Formula	System	Method	Remark	Result
a-SiO₂ (4.1 OH/nm²)	H2 adsorbed on a full inhibitor layer of (dimethylamino)dimethyl(octyl)silane (bound by SiMe2(nOct)(NMe2) + H* → SiC10H23* + C2H7N; 2.8 per nm²), at a gas pressure of 10 Pa, in a 1.45 nm² simulation cell	transition-state theory on optB88-vdW//r2SCAN+rVV10	r2SCAN+rVV10 missed its lab check on layers' densities and losses; one patch of a glass that a learned potential made; the reference surface relaxed to a lower form; the slab has a lower form	log10 θ_eq of the intact molecule at 250 °C, neglecting reactions -8.6
clean Cu(111) surface	reaction Ru(tmm)(CO)3 → Ru(tmm)(CO)2* + CO* (Ru(tmm)(CO)3 = tricarbonyl(trimethylenemethane)ruthenium) at a full inhibitor layer of butanoic acid (bound by nPrCOOH → C4H7O2* + ½ H2; 6.1 per nm²), less one molecule per cell,, slab cell with a surface area of 1.48 nm²	r2SCAN+rVV10	an unconfirmed saddle; the inhibitors move aside, over an unknown barrier	net Bader charge of the reacting Ru atom at the TS 0.65 e; net Bader charge of the reacting C atom at the TS 0.93 e
clean TiC(100)	reaction [C4H9S]* + Hf(NMe2)4 → NMe2* + [C4H9S]Hf(NMe2)3 (Hf(NMe2)4 = tetrakis(dimethylamido)hafnium) at a full inhibitor layer of butanethiol (bound by BuSH → C4H9S* + H*; 2.5 per nm²), less one molecule per cell,, at a gas pressure of 10 Pa, in a 1.21 nm² simulation cell	transition-state theory on rev-vdW-DF2//r2SCAN+rVV10	not checked against measurements; from a constrained structure, not a true saddle; with estimated vibrations	log10(k_rev/s⁻¹) at 250 °C 9.4; log10 of the reaction probability per surface collision at 250 °C -9.5
clean Pt(111) surface	reaction Ru(tmm)(CO)3 → Ru(tmm)(CO)2* + CO* (Ru(tmm)(CO)3 = tricarbonyl(trimethylenemethane)ruthenium) at a full inhibitor layer of acetic acid (bound by AcOH → C2H3O2* + ½ H2; 7.2 per nm²), less one molecule per cell,, slab cell with a surface area of 1.67 nm²	rev-vdW-DF2//r2SCAN+rVV10	not checked against measurements; a higher saddle may lie on the way; a surface atom is drawn up, over an unknown barrier; from a constrained structure, not a true saddle; includes a rearrangement of the surface; the inhibitors move aside, over an unknown barrier; the top is only an upper limit; the top may be a constrained point on the way into the layer	energy of the transition state with respect to the separated reactants 2.45 eV; shift of the transition-state energy by the inhibitor, inhibited less uninhibited surface, each at its best site 5.45 eV
bare β-Mo2N(001) versus amorphous HfO2 with 6.7 OH per nm²	initial uptake of MoO2Cl2 with no inhibitor, gas-phase precursor at a pressure of 10 Pa	transition-state theory on optB88-vdW//r2SCAN+rVV10 (no better than guessing on published processes)	r2SCAN+rVV10 missed its lab check on sticking probabilities; first steps on ideal surfaces, not a film's selectivity; one patch of a glass that a learned potential made; the slab has a lower form; this approach missed its lab check on selectivity; uptake on Mo2N(001) may be too high	log10 of the uptake rate on Mo₂N(001) over that on HfO₂ at 250 °C 0.0; log10 of the uptake rate on Mo₂N(001) over that on HfO₂ at 400 °C 0.0; log10 of the uptake rate on Mo₂N(001) over that on HfO₂ at 550 °C 0.1
bare cubic TaN(100), distorted	reaction MoCl5 → MoCl4* + Cl* at a full inhibitor layer of (dimethylamino)trimethylsilane (bound by SiMe3(NMe2) → SiC5H14N* + ½ H2; 1.9 per nm²), less one molecule per cell,, slab cell with a surface area of 1.54 nm²	r2SCAN+rVV10	its electronic state is in doubt; the ideal slab's distortion is peculiar to this cell	interatomic distance between the reacting molybdenum and chlorine atoms at the transition state 2.98 Å; interatomic distance between the reacting molybdenum and nitrogen atoms at the transition state 2.21 Å; interatomic distance between the reacting chlorine and tantalum atoms at the transition state 2.63 Å
bare TiN(100)	tricarbonyl(1,3-cyclohexadiene)ruthenium adsorbed on a full inhibitor layer of 3-hexyne (bound by hexyne → C6H9* + ½ H2; 2.8 per nm²), less one molecule per cell,, 1.78 nm² cell, gas at 10 Pa	transition-state theory on rev-vdW-DF2//r2SCAN+rVV10	not checked against measurements; with estimated vibrations	log10 θ_eq of the intact molecule at 250 °C, neglecting reactions -8.5
amorphous Si3N4 with 4.3 NH2 and 4.3 NH per nm²	reaction N-H* + Ru(EtCp)2 → N-Ru(EtCp)* + EtCpH (Ru(EtCp)2 = bis(ethylcyclopentadienyl)ruthenium) at a full inhibitor layer of 1,2-ethanedithiol (bound by ethanedithiol + NH2* → C2H5S2* + NH3; 3.4 per nm²), 1.16 nm² cell, gas at 10 Pa	transition-state theory on rev-vdW-DF2//r2SCAN+rVV10	not checked against measurements; an unconfirmed saddle; crowded by its periodic images; its edge-sharing tetrahedra may be unusually reactive; one patch of a glass that a learned potential made; the reference layer relaxed to a lower form; the separated products may be too high; the slab has a lower form; with estimated vibrations	log₁₀ of the net reaction rate per surface site (s⁻¹) at 150 °C, side reactions ignored -32.1; log₁₀ of the net reaction rate per surface site (s⁻¹) at 250 °C, side reactions ignored -26.3; log₁₀ of the net reaction rate per surface site (s⁻¹) at 350 °C, side reactions ignored -22.3
a-HfO₂ (6.7 OH/nm²)	reaction [C6H6N]* + GaCl3 → Cl* + [C6H6N]GaCl2 at a full inhibitor layer of aniline (bound by aniline + OH* → C6H6N* + H2O; 4.2 per nm²), slab cell with a surface area of 1.19 nm²	HSE06-D3(BJ)//r2SCAN+rVV10	not checked against measurements; one patch of a glass that a learned potential made	reaction energy from the separated reactants to the separated products -0.14 eV
clean W(110) surface	reaction [C4H9S]* + Mo(PhEt)2 → [C4H9S]Mo(PhEt)* + PhEt (Mo(PhEt)2 = bis(ethylbenzene)molybdenum) at a full inhibitor layer of butanethiol (bound by BuSH → C4H9S* + ½ H2; 6.1 per nm²), less one molecule per cell,, slab cell with a surface area of 1.48 nm²	r2SCAN+rVV10	not checked against measurements; from a constrained structure, not a true saddle; the reference layer relaxed to a lower form	reaction barrier from the adsorbed state 5.48 eV
clean Co(0001) surface	reaction [C4H7O]* + Hf(NMe2)4 → NMe2* + [C4H7O]Hf(NMe2)3* (Hf(NMe2)4 = tetrakis(dimethylamido)hafnium) at a full inhibitor layer of butanal (bound by butanal → C4H7O* + ½ H2; 6.1 per nm²), at a gas pressure of 10 Pa, in a 1.47 nm² simulation cell	transition-state theory on rev-vdW-DF2//r2SCAN+rVV10	not checked against measurements; from a constrained structure, not a true saddle; the final products' energy is unknown; with estimated vibrations	log₁₀ of the net reaction rate per surface site (s⁻¹) at 150 °C, side reactions ignored -86.4; log₁₀ of the net reaction rate per surface site (s⁻¹) at 250 °C, side reactions ignored -70.9; log₁₀ of the net reaction rate per surface site (s⁻¹) at 350 °C, side reactions ignored -60.4
adsorbate-free TiN(100) versus a-Si₃N₄ with coverages of 4.3 NH₂ nm⁻² and 4.3 NH nm⁻²	initial uptake of bis(N,N'-diisopropylacetamidinato)cobalt with no inhibitor, gas-phase precursor at a pressure of 10 Pa	transition-state theory on rev-vdW-DF2//r2SCAN+rVV10 (no better than guessing on published processes)	this method missed its lab check on sticking probabilities; first steps on ideal surfaces, not a film's selectivity; one patch of a glass that a learned potential made; the limits are for a further step that takes 1 s or no time; the slab has a lower form; this approach missed its lab check on selectivity; uptake on Si3N4 may be too high; uptake on TiN(100) may be too high	lower limit of lg(r_TiN(100)/r_Si₃N₄) at 350 °C -6.7; upper-bound log10 uptake-rate ratio TiN(100)/Si₃N₄ at 350 °C 4.3
clean Mo(110) surface	reaction AlCl3 → AlCl* + Cl* + Cl*, at a gas pressure of 10 Pa, in a 1.12 nm² simulation cell	transition-state theory on optB88-vdW//r2SCAN+rVV10	r2SCAN+rVV10 missed its lab check on sticking probabilities; an upper limit; no saddle was found	log₁₀ of the net reaction rate per surface site (s⁻¹) at 150 °C, side reactions ignored 4.3; log₁₀ of the net reaction rate per surface site (s⁻¹) at 250 °C, side reactions ignored 4.3; log₁₀ of the net reaction rate per surface site (s⁻¹) at 350 °C, side reactions ignored 4.3; log₁₀ of the net reaction rate per surface site (s⁻¹) at 450 °C, side reactions ignored 4.2
silicon (100)-(2×1) surface in which every dimer carries one NH₂ group and one hydrogen atom (NH₂ always on the same side of the row)	reaction N-H* + Hf(MeCp)2Me(OMe) → N-Hf(MeCp)2Me* + MeOH (Hf(MeCp)2Me(OMe) = methoxo(methyl)bis(methylcyclopentadienyl)hafnium), at a gas pressure of 10 Pa, in a 1.18 nm² simulation cell	transition-state theory on optB88-vdW//r2SCAN+rVV10	r2SCAN+rVV10 missed its lab check on sticking probabilities; a lower path may exist; crowded by its periodic images; with estimated vibrations	log₁₀ of the net reaction rate per surface site (s⁻¹) at 150 °C, side reactions ignored -5.7; log₁₀ of the net reaction rate per surface site (s⁻¹) at 250 °C, side reactions ignored -5.4; log₁₀ of the net reaction rate per surface site (s⁻¹) at 350 °C, side reactions ignored -5.2; log₁₀ of the net reaction rate per surface site (s⁻¹) at 450 °C, side reactions ignored -5.0
bare Pnma-NiSi(010) (b < a, c)	reaction HfCp(NMe2)3 → Hf(C5H5)(NMe2)2* + NMe2* (with further changes of bonds; HfCp(NMe2)3 = (cyclopentadienyl)tris(dimethylamido)hafnium), at a gas pressure of 10 Pa, in a 1.13 nm² simulation cell	transition-state theory on optB88-vdW//r2SCAN+rVV10	r2SCAN+rVV10 missed its lab check on sticking probabilities; crowded by its periodic images; other bonds change too; the product can fall back, so it assumes a further step that takes 1 s; the slab has a lower form	log₁₀ of the net reaction rate per surface site (s⁻¹) at 150 °C, side reactions ignored -2.5; log₁₀ of the net reaction rate per surface site (s⁻¹) at 250 °C, side reactions ignored -3.6; log₁₀ of the net reaction rate per surface site (s⁻¹) at 350 °C, side reactions ignored -6.3; log₁₀ of the net reaction rate per surface site (s⁻¹) at 450 °C, side reactions ignored -8.2
wurtzite CoO(0001) with 5.7 bridging OH per nm² (a model of cobalt's native oxide)	HfCl4 adsorbed on a full inhibitor layer of 3-hexyne (bound by hexyne + H* → C6H11*; 2.8 per nm²), less one molecule per cell,, 1.40 nm² cell	r2SCAN+rVV10	-	shortest chlorine–cobalt distance, from the molecule to the surface 2.33 Å; shortest hafnium–oxygen distance, from the molecule to the surface 2.07 Å; elevation of the precursor's Hf above the highest non-hydrogen atom of the undisturbed layer -1.8 Å; q_Bader of the adsorbed molecule -0.14 e
clean Ru(0001) surface	reaction C3H8ClSi* + H2O → SiMe3Cl + OH* at a full inhibitor layer of chlorotrimethylsilane (bound by SiMe3Cl → SiC3H8Cl* + ½ H2; 2.5 per nm²), at a gas pressure of 10 Pa, in a 1.57 nm² simulation cell	transition-state theory on rev-vdW-DF2//r2SCAN+rVV10	r2SCAN+rVV10 missed its lab check on layers' densities and losses; a barrierless path may exist; a higher saddle may lie on the way; other bonds change too; some of the layer's molecules broke further as it was packed	log10(k_rev/s⁻¹) at 250 °C 3.4; log10 of the reaction probability per surface collision at 250 °C -3.5
a-Al₂O₃ (7.2 OH/nm²)	reaction O-H* + MoO2(acac)2 → O-MoO2(acac)* + Hacac (MoO2(acac)2 = bis(acetylacetonato)dioxomolybdenum) at a full inhibitor layer of acetylacetone (enol) (bound by Hacac + OH* → C5H7O2* + H2O; 3.6 per nm²), less one molecule per cell,, at a gas pressure of 10 Pa, in a 1.11 nm² simulation cell	transition-state theory on rev-vdW-DF2//r2SCAN+rVV10	not checked against measurements; crowded by its periodic images; from a constrained structure, not a true saddle; one patch of a glass that a learned potential made; the inhibitors move aside, over an unknown barrier; the slab has a lower form; the top may be a constrained point on the way into the layer; with estimated vibrations	log₁₀ of the net reaction rate per surface site (s⁻¹) at 150 °C, side reactions ignored -8.8; log₁₀ of the net reaction rate per surface site (s⁻¹) at 250 °C, side reactions ignored -8.1; log₁₀ of the net reaction rate per surface site (s⁻¹) at 350 °C, side reactions ignored -7.5
hydroxylated monoclinic ZrO2(-111), with 4.5 bridging OH per nm², carrying the product of Ru(dmbd)(CO)3 → Ru(dmbd)(CO)2* + CO	reaction Ru(dmbd)(CO)2* + H2 → RuH(CO)2(dmbd·H)*, 1.33 nm² cell	r2SCAN+rVV10	not checked against measurements; an unconfirmed saddle	reaction barrier from the adsorbed state 1.36 eV; energy of the transition state with respect to the separated reactants 1.16 eV
bare Cu(110) vs. a-SiO₂ (4.1 OH/nm²)	initial uptake of RuO4 with no inhibitor, gas-phase precursor at a pressure of 10 Pa	transition-state theory on optB88-vdW//r2SCAN+rVV10 (no better than guessing on published processes)	r2SCAN+rVV10 missed its lab check on sticking probabilities; first steps on ideal surfaces, not a film's selectivity; one patch of a glass that a learned potential made; the limits are for a further step that takes 1 s or no time; the slab has a lower form; this approach missed its lab check on selectivity; uptake on Cu(110) may be too high	minimum log10 ratio of the uptake rate on Cu(110) to that on SiO₂ at 150 °C 10.1; minimum log10 ratio of the uptake rate on Cu(110) to that on SiO₂ at 250 °C 9.0; minimum log10 ratio of the uptake rate on Cu(110) to that on SiO₂ at 350 °C 8.2; upper limit of log10(R_Cu(110)/R_SiO₂) for uptake at 150 °C 22.2; upper limit of log10(R_Cu(110)/R_SiO₂) for uptake at 250 °C 21.1; upper limit of log10(R_Cu(110)/R_SiO₂) for uptake at 350 °C 20.3
a-Ta₂O₅ (4.7 OH/nm²)	H2O adsorbed on a full inhibitor layer of ethanol (bound by EtOH + OH* → C2H5O* + H2O; 4.7 per nm²), slab cell with a surface area of 1.27 nm²	transition-state theory on optB88-vdW//r2SCAN+rVV10	r2SCAN+rVV10 missed its lab check on layers' densities and losses; one patch of a glass that a learned potential made; the slab has a lower form	Arrhenius activation energy of molecular desorption at 250 °C 0.56 eV; base-10 logarithm of the rate constant for desorption of the intact molecule in s⁻¹ at 150 °C 9.7; base-10 logarithm of the rate constant for desorption of the intact molecule in s⁻¹ at 250 °C 11.0; base-10 logarithm of the rate constant for desorption of the intact molecule in s⁻¹ at 350 °C 11.9; base-10 logarithm of the rate constant for desorption of the intact molecule in s⁻¹ at 450 °C 12.5
Si₀.₅Ge₀.₅(100)-(2×1) with the dangling bond of each dimer atom saturated by one H	reaction Ge-H* + SiH3Cl → Ge-SiH3* + HCl, slab cell with a surface area of 1.22 nm²	ωB97M-V//r2SCAN+rVV10	r2SCAN+rVV10 missed its lab check on barriers; one random arrangement of the alloy	reaction barrier from the adsorbed state 1.93 eV; energy of the transition state with respect to the separated reactants 1.58 eV
bare CoSi₂(111) slab with a Si-Co-Si top trilayer	tricarbonyl(trimethylenemethane)ruthenium adsorbed on a full inhibitor layer of (dimethylamino)trimethylsilane (bound by SiMe3(NMe2) → SiC5H14N* + H*; 2.7 per nm²), less one molecule per cell,, slab cell with a surface area of 1.10 nm²	transition-state theory on r2SCAN+rVV10	not checked against measurements; with estimated vibrations	Arrhenius activation energy of molecular desorption at 250 °C 0.59 eV; log10 A (s⁻¹), molecular desorption, 250 °C 17.6; base-10 logarithm of the rate constant for desorption of the intact molecule in s⁻¹ at 150 °C 10.5; base-10 logarithm of the rate constant for desorption of the intact molecule in s⁻¹ at 250 °C 11.9; base-10 logarithm of the rate constant for desorption of the intact molecule in s⁻¹ at 350 °C 12.8